DFT results

MgZn [No. 51] by LAK (remark: doubtful: it includes the strain energy of another functional's geometry) => mixing energy relative to Zn and Mg in the P63/mmc structure -72.56 meV/atom